Simulation summary

HSE06 on r²SCAN geometries predicts that an O atom (bonded to 3 Ga at 1.86 to 1.87 Å) in amorphous Ga-Zn-O with Ga:Zn = 5:1 (quenched, defect-free, sample ID 1) (remark: such values missed their lab check; a learned potential made the glass) has a quadrupole coupling C_Q of ¹⁷O of 5.95 MHz.

transition-state theory on r²SCAN+rVV10 predicts that dimethylbis(methylcyclopentadienyl)hafnium adsorbed on a full inhibitor layer of bis(dimethylamino)dimethylsilane (bound by SiMe2(NMe2)2 + H* → SiC4H12N* + C2H7N; 1.7 per nm²) on amorphous HfO2 with 6.7 OH per nm² (1.19 nm² cell, gas at 10 Pa) (remark: not checked against measurements; crowded by its periodic images; one patch of a glass that a learned potential made; with estimated vibrations) has a log10 of the equilibrium fractional coverage by the intact molecule, ignoring reactions (250 °C) of -8.9.

HSE06 on r²SCAN geometries predicts that a Zn atom (neighbours O at 1.89, 1.99, 2.01 and 2.02 Å; nearest metal Zn at 2.86 Å; 6.54 Å from the defect) at an O vacancy holding one H (charge 0; as H on metal; the missing O was bonded to 2 In and 1 Ga; nearest metals Ga at 2.1 Å, Ga at 2.3 Å, In at 2.5 Å, In at 2.7 Å and In at 3.4 Å) in a-InGaZnO₄ (remark: a learned potential made the glass; it may ionize in a larger cell; this form is never the stable one in HSE06) has a net s spin on the atom (in its PAW sphere) of 0.007 electrons, a net p spin on the atom (in its PAW sphere) of 0.004 electrons and a net d spin on the atom (in its PAW sphere) of 0.000 electrons.

unimolecular rate theory on CCSD(T)//PBE0-D3(BJ) predicts that gaseous Al(C2H5)Br2 (10 Pa mixed with 100 Pa of N₂) (remark: the same calculation in ωB97M-V missed its lab check on main-group rates) has a log10 of the total one-step unimolecular decomposition rate in s⁻¹ (100 °C) of -9.7, a log10 of the total one-step unimolecular decomposition rate in s⁻¹ (200 °C) of -4.9, a log10 of the total one-step unimolecular decomposition rate in s⁻¹ (300 °C) of -1.8, a log10 of the total one-step unimolecular decomposition rate in s⁻¹ (400 °C) of 0.3 and a temperature at which the total one-step unimolecular decomposition rate reaches 0.01 s⁻¹ of 295 °C.